Simulation summary

1. Ta4SiC2 in Cmcm, (131) surface: r2SCAN meta-GGA surface energy 2.3 J/m2
2. Cu7Ge in P-6m2, (10-10) surface: r2SCAN meta-GGA surface energy 1.3 J/m2
3. P4O8 in C2/c, (11-2) surface: r2SCAN+rVV10 surface energy 0.2 J/m2
4. SrGaGe in P6_3/mmc, (11-28) surface: r2SCAN meta-GGA surface energy 0.7 J/m2
5. Co2Si-type Ni2Ge, (013) surface, spin-unpolarized: r2SCAN meta-GGA surface energy 1.5 J/m2
6. NaHgAsO4 in Cmcm, (110) surface: r2SCAN meta-GGA surface energy 0.4 J/m2
7. KAsSe2 in Cc, (10-1) surface: r2SCAN meta-GGA surface energy 0.2 J/m2
8. GdMn3V4O12 in Im-3, (211) surface: r2SCAN+rVV10 surface energy 1.7 J/m2